{"compound": "amorphous SiO2 film surface with an areal OH density of 4.1/nm²", "system": "reaction O-H* + HfCp2Me2 → O-Hf(C5H5)2Me* + CH4 (HfCp2Me2 = bis(cyclopentadienyl)dimethylhafnium) at a full inhibitor layer of bis(dimethylamino)dimethylsilane (bound by SiMe2(NMe2)2 + H* → SiC4H12N* + C2H7N; 2.1 per nm²), less one molecule per cell,, at a gas pressure of 10 Pa, in a 1.45 nm² simulation cell", "method": "transition-state theory on optB88-vdW//r2SCAN+rVV10", "remark": "not checked against measurements; one patch of a glass that a learned potential made; the reference layer relaxed to a lower form; the slab has a lower form; with estimated vibrations", "log10 of the net rate per site in s⁻¹ at 150 °C, ignoring competing reactions": 1.3, "log10 of the net rate per site in s⁻¹ at 250 °C, ignoring competing reactions": 0.7, "log10 of the net rate per site in s⁻¹ at 350 °C, ignoring competing reactions": 0.4}
{"compound": "a-Si3N4 with 4.3 NH2/nm² and 4.3 NH/nm²", "system": "reaction EtOH → OEt* + H* (by O-H scission, opening one of the surface's Si-N bonds; EtOH = ethanol), at a gas pressure of 10 Pa, in a 1.16 nm² simulation cell", "method": "transition-state theory on ωB97M-V//r2SCAN+rVV10", "remark": "r2SCAN+rVV10 missed its lab check on sticking probabilities; its edge-sharing tetrahedra may be unusually reactive; one patch of a glass that a learned potential made; the product can fall back, so it assumes a further step that takes 1 s; the slab has a lower form", "log10 of the net rate per site in s⁻¹ at 150 °C, ignoring competing reactions": -7.0, "log10 of the net rate per site in s⁻¹ at 250 °C, ignoring competing reactions": -5.8, "log10 of the net rate per site in s⁻¹ at 350 °C, ignoring competing reactions": -5.4, "log10 of the net rate per site in s⁻¹ at 450 °C, ignoring competing reactions": -6.3}